| Crystal | Symmetry | Case | Theory | Remark | Result | measured |
|---|---|---|---|---|---|---|
| Ti6BSi2 | P-62m, hexagonal | sheared by +4.5% between the [1-100] and [0001] axes | DFT-r2SCAN | - | N(EF) 0.534 states/eV per atom; strain-induced change in total energy 11.74 meV/atom; shear stress τ 5.729 GPa | - |
| TiNbMo2 | Fm-3m, cubic | - | DFT-PBE | - | N(EF) 1.199 states/eV per atom; mean Fermi velocity ⟨vF⟩ 4.754 10⁵ m/s; modulus of rigidity (Hill average) 41.11 GPa; Hill-averaged Young's modulus 115.2 GPa; second-order elastic constant C11 281.4 GPa; second-order elastic constant C12 148.1 GPa | - |
| PtSeTe | P3m1, trigonal | at 2 GPa | PBE+D3(BJ) | - | N(EF) 0.356 states/eV per atom | - |
| ZnGeN2 | P-6m2 | on the lattice of ZnSiN2 | DFT-r2SCAN | - | N(EF) 0.252 states/eV per atom | - |
| PtNiSi2 | Pmc2_1, orthorhombic | +2% [010] uniaxial strain, lateral dimensions fixed | WC | - | N(EF) 0.284 states/eV per atom | - |
| ordered In0.5Ga0.5Sb0.75P0.25 | R3m, rhombohedral | +2% (0001) biaxial strain | DFT-PBE | - | N(EF) 0.112 states/eV per atom; strain-induced change in total energy 6.247 meV/atom; mean biaxial stress (tension positive) 1.619 GPa | - |
| CdIn | Cmmm | - | rev-vdW-DF2 | - | N(EF) 0.424 states/eV per atom | - |
| AuMn | Pm-3m, cubic | - | DFT (LDA) | not the ground state | N(EF) 0.713 states/eV per atom; mean Fermi velocity ⟨vF⟩ 5.596 10⁵ m/s; degree of spin polarisation around EF -52.25 %; largest local magnetic moment (spin contribution) 3.634 μB | AuMn (CsCl type, tetragonally distorted at room temperature, P4/mmm): ordered moment 4.6 μB (for Mn, extrapolated to 0 K) |
| Ca2TiRuO6 | I4/m, tetragonal | fixed Sr2TiRuO6 cell | DFT-PBE | - | N(EF) 0.271 states/eV per atom; degree of spin polarisation around EF -100 %; largest local magnetic moment (spin contribution) 1.393 μB | - |
| NaScBi2P2 | Pm, monoclinic | - | DFT-PBE | doubtful | N(EF) 0.505 states/eV per atom | - |
| MoSeTe | P3m1, trigonal | at 2 GPa | DFT (LDA) | - | N(EF) 0.310 states/eV per atom; mean Fermi velocity ⟨vF⟩ 3.324 10⁵ m/s | - |
| NaCl-type scandium monophosphide | - | - | r²SCAN+SOC | - | N(EF) 0.107 states/eV per atom | - |
| gamma-TiCu | - | -0.5% (100) biaxial strain | DFT-PBE | - | N(EF) 0.614 states/eV per atom; mean Fermi velocity ⟨vF⟩ 3.887 10⁵ m/s | - |
| CoPd2Si6 | Immm, orthorhombic | fixed CoNi2Si6 cell | DFT-PBEsol | - | N(EF) 0.121 states/eV per atom | - |
| PdNi3Ge4 | Pm, monoclinic | at 5 GPa | DFT-PBEsol | - | N(EF) 0.259 states/eV per atom | - |
| PtPdCo2Si4 | Pm, monoclinic | uniaxial [010] strain of -3% | DFT-PBE | - | N(EF) 0.303 states/eV per atom; strain-induced change in total energy 3.943 meV/atom; σ (uniaxial, tension positive) -2.616 GPa | - |
| rock-salt titanium(IV) carbide | - | +1% (111) biaxial strain | DFT-PBE | - | N(EF) 0.155 states/eV per atom; strain-induced change in total energy 3.327 meV/atom; mean biaxial stress (tension positive) 5.154 GPa | - |
| hafnium(III) nitride (HfN) | P6_3/mmc, hexagonal | -0.5% (0001) biaxial strain | PW91 | - | N(EF) 0.279 states/eV per atom | - |
| PtSi | P4/nmm | - | RPBE | - | N(EF) 0.119 states/eV per atom | - |
| WTiN2 | P3m1, trigonal | - | LAK | - | N(EF) 0.543 states/eV per atom | - |
| diruthenium trioxide (Ru2O3) | C2/c, monoclinic | - | DFT-PBE | - | N(EF) 0.268 states/eV per atom | - |
| HfWAl | P-6m2 | - | DFT-r2SCAN | - | N(EF) 0.378 states/eV per atom; mean Fermi velocity ⟨vF⟩ 6.521 10⁵ m/s | - |
| fluorite-type nickel disilicide | - | - | WC | - | N(EF) 0.294 states/eV per atom; mean Fermi velocity ⟨vF⟩ 6.682 10⁵ m/s | - |
| ordered Ga0.5In0.5N | P4/mmm, tetragonal | - | DFT-r2SCAN | - | N(EF) 0.086 states/eV per atom | - |
| Pd5PtSn2 | Pmm2, orthorhombic | at 2.5 GPa | DFT (LDA) | - | N(EF) 0.405 states/eV per atom | - |
| WVN2 | P3m1, trigonal | - | DFT-PBEsol | - | N(EF) 0.352 states/eV per atom | - |
| SmAuSn | P6_3mc, hexagonal | - | r²SCAN+D3(BJ) | - | N(EF) 2.290 states/eV per atom; degree of spin polarisation around EF 79.35 %; largest local magnetic moment (spin contribution) 5.234 μB | - |
| FeNi3B4 | Pm | +1.8% shear strain between [010] and [001] | DFT-PBE | - | N(EF) 0.405 states/eV per atom; degree of spin polarisation around EF -11.20 %; largest local magnetic moment (spin contribution) 0.920 μB | - |
| Hg2SbI | P-6m2, hexagonal | at 0.5 GPa | DFT-PBEsol | - | N(EF) 0.507 states/eV per atom; mean Fermi velocity ⟨vF⟩ 6.513 10⁵ m/s | - |
| AgIn2N | P4/mmm, tetragonal | fixed AgLi2N cell | MS2 | - | N(EF) 0.403 states/eV per atom; mean Fermi velocity ⟨vF⟩ 6.232 10⁵ m/s | - |
| Ba2TiNbO6 | P4/mmm, tetragonal | - | DFT-PBE | - | N(EF) 0.222 states/eV per atom | - |
| CaCoO2 | P4/mmm, tetragonal | - | DFT-PBE | - | N(EF) 0.722 states/eV per atom; mean Fermi velocity ⟨vF⟩ 2.961 10⁵ m/s; degree of spin polarisation around EF -76.41 %; largest local magnetic moment (spin contribution) 1.755 μB | - |